{"formula": "YOCl", "case": "2D sheet, at the lattice parameters of BiOCl", "xc": "DFT (PBEsol)", "nearest-neighbor distance averaged over all atoms [Å]": 2.505, "vertical distance between the top and bottom atoms [Å]": 5.118, "avg. NN distance at the Y site (4 neighbors) [Å]": 2.218}
{"formula": "MnPSe3", "sg": "C2/m, No. 12", "case": "at the lattice parameters of MnPTe3", "xc": "rev-vdW-DF2", "nearest-neighbor distance averaged over all atoms [Å]": 2.343, "mean first-shell distance at the Se site [Å]": 2.498}
{"formula": "PdSe2O5", "sg": "C2/c, No. 15", "case": "-3% (010) biaxial strain, out-of-plane dimension fixed", "xc": "rev-vdW-DF2", "nearest-neighbor distance averaged over all atoms [Å]": 1.775, "minimum distance from Se to its nearest neighbors [Å]": 1.719, "longest center-to-vertex distance in the Se coordination polyhedron [Å]": 1.815}
{"formula": "HfZr2S6", "sg": "P-3m1, No. 164", "case": "-3.6% (10-10) biaxial strain, out-of-plane dimension fixed", "xc": "DFT-LDA", "nearest-neighbor distance averaged over all atoms [Å]": 2.481, "minimum distance from Hf to its nearest neighbors [Å]": 2.466, "longest center-to-vertex distance in the Hf coordination polyhedron [Å]": 2.700}
{"formula": "TaNbC2", "sg": "Pmm2", "case": "on the lattice of TaNbN2", "xc": "DFT (PBE)", "nearest-neighbor distance averaged over all atoms [Å]": 2.234, "avg. NN distance at the C site (6 neighbors) [Å]": 2.237}
{"formula": "SiGe", "sg": "P3m1, No. 156", "case": "at the lattice parameters of SiSn", "xc": "DFT (PBE)", "nearest-neighbor distance averaged over all atoms [Å]": 2.616, "avg. NN distance at the Ge site (4 neighbors) [Å]": 2.637}
{"formula": "Fe6Co5Ni", "sg": "Pmmm, No. 47", "case": "+1.5% shear deformation between [010] and [100]", "xc": "DFT (PBEsol)", "nearest-neighbor distance averaged over all atoms [Å]": 2.408, "minimum distance from Co to its nearest neighbors [Å]": 2.404, "longest center-to-vertex distance in the Co coordination polyhedron [Å]": 2.441}
{"formula": "Ta3WS8", "sg": "Imm2, No. 44", "case": "+2.4% (010) biaxial strain, out-of-plane dimension fixed", "xc": "PBE+D3(BJ)", "nearest-neighbor distance averaged over all atoms [Å]": 2.462, "minimum distance from S to its nearest neighbors [Å]": 2.437, "longest center-to-vertex distance in the S coordination polyhedron [Å]": 2.490}
{"formula": "TiVSi4", "sg": "Amm2, No. 38", "case": "+3% [001] uniaxial strain, lateral dimensions fixed", "xc": "DFT (PBE)", "nearest-neighbor distance averaged over all atoms [Å]": 2.496, "minimum distance from Si to its nearest neighbors [Å]": 2.409, "longest center-to-vertex distance in the Si coordination polyhedron [Å]": 3.112}
{"formula": "Zn3InScO6", "sg": "R3m, No. 160", "case": "at the lattice parameters of Zn3InAlO6", "xc": "DFT (PBEsol)", "nearest-neighbor distance averaged over all atoms [Å]": 1.943, "avg. NN distance at the Sc site (5 neighbors) [Å]": 1.962}
{"formula": "V2B3", "sg": "Cmcm, No. 63", "case": "+1.5% shear deformation between [001] and [010]", "xc": "DFT (PBE)", "nearest-neighbor distance averaged over all atoms [Å]": 1.941, "minimum distance from V to its nearest neighbors [Å]": 2.211, "longest center-to-vertex distance in the V coordination polyhedron [Å]": 2.361}
{"formula": "WVSe2Te2", "case": "2D sheet", "xc": "DFT (PBEsol)", "nearest-neighbor distance averaged over all atoms [Å]": 2.572, "vertical distance between the top and bottom atoms [Å]": 3.914, "unit-cell parameter a [Å]": 3.236, "cell parameter along the b axis [Å]": 6.097, "avg. NN distance at the V site (8 neighbors) [Å]": 2.651}
{"formula": "MgCd2Zn2Te5", "sg": "Imm2, No. 44", "case": "+2% (001) biaxial strain, out-of-plane dimension fixed", "xc": "DFT (PBEsol)", "nearest-neighbor distance averaged over all atoms [Å]": 2.742, "minimum distance from Mg to its nearest neighbors [Å]": 2.807, "longest center-to-vertex distance in the Mg coordination polyhedron [Å]": 2.816}
{"formula": "HfMnGe", "sg": "P-62m, No. 189", "case": "+1.5% [0001] uniaxial strain, lateral dimensions fixed", "xc": "DFT (PBEsol)", "nearest-neighbor distance averaged over all atoms [Å]": 2.571, "minimum distance from Mn to its nearest neighbors [Å]": 2.468, "longest center-to-vertex distance in the Mn coordination polyhedron [Å]": 3.044}
{"formula": "VNb2N3", "sg": "P-6m2, No. 187", "case": "at the lattice parameters of VW2N3", "xc": "DFT (PBEsol)", "nearest-neighbor distance averaged over all atoms [Å]": 2.124, "avg. NN distance at the Nb site (6 neighbors) [Å]": 2.174}
{"formula": "Si2GeSn", "sg": "R3m", "case": "+2.4% uniaxial strain along [1-100], other dimensions held", "xc": "r2SCAN meta-GGA", "nearest-neighbor distance averaged over all atoms [Å]": 2.469, "minimum distance from Si to its nearest neighbors [Å]": 2.411, "longest center-to-vertex distance in the Si coordination polyhedron [Å]": 2.611}
{"formula": "PdMn", "sg": "Pm-3m", "case": "on the lattice of NiMn", "xc": "DFT (PBEsol)", "nearest-neighbor distance averaged over all atoms [Å]": 2.486, "avg. NN distance at the Pd site (8 neighbors) [Å]": 2.486}
{"formula": "Cu2CdSnO4", "sg": "P-3m1, No. 164", "case": "+1.2% shear deformation between [1-100] and [11-20]", "xc": "DFT (PBEsol)", "nearest-neighbor distance averaged over all atoms [Å]": 1.898, "minimum distance from O to its nearest neighbors [Å]": 1.753, "longest center-to-vertex distance in the O coordination polyhedron [Å]": 1.851}
{"formula": "Ga2AlSb3", "sg": "I-4m2, No. 119", "case": "-3% (001) biaxial strain, out-of-plane dimension fixed", "xc": "DFT (PBEsol)", "nearest-neighbor distance averaged over all atoms [Å]": 2.599, "minimum distance from Ga to its nearest neighbors [Å]": 2.595, "longest center-to-vertex distance in the Ga coordination polyhedron [Å]": 2.598}
{"formula": "Ti4Ru2CN", "sg": "P-3m1", "case": "on the lattice of Ti4Mo2CN", "xc": "r2SCAN meta-GGA", "nearest-neighbor distance averaged over all atoms [Å]": 2.292, "avg. NN distance at the Ru site (12 neighbors) [Å]": 2.887}
{"formula": "LaYCo4Cd4As4", "sg": "Pm, No. 6", "case": "at the lattice parameters of LaYCo4Au4As4", "xc": "DFT (PBEsol)", "nearest-neighbor distance averaged over all atoms [Å]": 2.492, "mean first-shell distance at the Cd site [Å]": 2.845}
{"formula": "VSSe", "case": "2D sheet", "xc": "DFT (PBE)", "nearest-neighbor distance averaged over all atoms [Å]": 2.409, "vertical distance between the top and bottom atoms [Å]": 3.084, "unit-cell parameter a [Å]": 3.259, "avg. NN distance at the V site (6 neighbors) [Å]": 2.434}
{"formula": "Sr2HfSnO6", "sg": "P4/m, No. 83", "case": "at the lattice parameters of Sr2HfPbO6", "xc": "DFT (PBE)", "nearest-neighbor distance averaged over all atoms [Å]": 2.230, "avg. NN distance at the Sn site (6 neighbors) [Å]": 2.114}
{"formula": "GeSiO4", "sg": "Cc, No. 9", "case": "biaxially strained by -0.8% in the (001) plane", "xc": "DFT (PBE)", "remark": "doubtful", "nearest-neighbor distance averaged over all atoms [Å]": 1.662, "longest center-to-vertex distance in the O coordination polyhedron [Å]": 1.771}